DFT results

a stack of HfO2/SiO2 on Si(110), interface 3, the second interface of SiO2 with HfO2; TASK (remark: one small model of the interface; the same calculation in HSE06 missed its lab check); valence band offset (VBM of amorphous SiO2 less that of amorphous HfO2): -0.65 eV; conduction band offset (CBM of amorphous HfO2 less that of amorphous SiO2): -2.53 eV
a stack of SiO2 on Si(001) (model 2), interface 2; TASK (remark: one small model of the interface; the same calculation in HSE06 missed its lab check); valence band offset (VBM of Si less that of amorphous SiO2): 3.58 eV; conduction band offset (CBM of amorphous SiO2 less that of Si): 3.91 eV